r2SCAN meta-GGA predicts that LiBeN (P4/nmm) (remark: without LO-TO splitting) has a maximum zone-center phonon frequency (no LO-TO splitting) of 907 cm-1.
r2SCAN+D4 gives ICl3 (P-1) (remark: without LO-TO splitting) a maximum zone-center phonon frequency (no LO-TO splitting) of 331 cm-1.
HSE06 hybrid DFT predicts that LiMoO3F (P21/m) (remark: without LO-TO splitting) has a maximum zone-center phonon frequency (no LO-TO splitting) of 1055 cm-1.
r2SCAN meta-GGA gives NaMgBO3 (P213) (remark: without LO-TO splitting) a maximum zone-center phonon frequency (no LO-TO splitting) of 1324 cm-1.
r2SCAN+D4 predicts that Ta2O3(C2O4)2 (Cmmm) (remark: without LO-TO splitting) has a maximum zone-center phonon frequency (no LO-TO splitting) of 1751 cm-1.
r2SCAN+rVV10 gives TlLuSe2 (R-3m) (remark: without LO-TO splitting) a maximum zone-center phonon frequency (no LO-TO splitting) of 172 cm-1.
r2SCAN+rVV10 predicts that USb2O6 (C2/m) (remark: without LO-TO splitting) has a maximum zone-center phonon frequency (no LO-TO splitting) of 803 cm-1.
r2SCAN+rVV10 predicts that ScPdP (F-43m) (remark: without LO-TO splitting) has a maximum zone-center phonon frequency (no LO-TO splitting) of 265 cm-1.